First-principles data

[HSE06] SnO2 (Fd-3m): calculated lowest direct bandgap = 3.703 eV; vs experiment: SnO2 (rutile, P42/mnm): band gap 3.5 eV
[PBEsol] Sc3ZnAsTe4 (No. 1): V/N = 32 Å^3/atom